DFT (r2SCAN) gives a dilute Al solute in TiTa₂C₃ [Immm, #71] an E_sol(Al_C) of 4.77 eV, an E_sol(Al_C) at the solubility limit of 5.13 eV and an Al_C defect relaxation volume ΔV_rel of 11.3 Å3.